Calculated properties

Crystal; Space group; Case; Method; Remark; Result
W2NiPt3; C2/m; -; r²SCAN; -; "shear modulus 112 GPa; Young's modulus 297 GPa"
(113) Rh3Bi14 surface; Fddd; -; r²SCAN+rVV10; perhaps lowered by a distortion; surface energy 0.60 J/m²
Ti2WAl; Fm-3m; -; r²SCAN; -; net magnetic moment 0.00 μB per atom
(101) RbSc3O5 surface; Pnma; -; r²SCAN; -; surface energy 0.78 J/m²
InGaAs2; Pca21; -; HSE06 with spin-orbit coupling; -; "excess of the least direct gap over the band gap by HSE06 with spin-orbit coupling 0.00 eV; narrowing of HSE06's band gap by spin-orbit coupling 0.12 eV"
Nd3BeAlS7; P63; -; DD-r²SCANH; 4f levels left out; theoretical band gap 3.36 eV
BaSi2O5; Cmce; (001) surface; r²SCAN; -; surface energy 0.28 J/m²
BaCu4Si; P-6m2; -; r²SCAN; -; "density 6.83 g/cm³; energy above competing phases 151 meV/atom; cohesive energy 3.76 eV/atom; states at Fermi level 0.33 per eV per atom"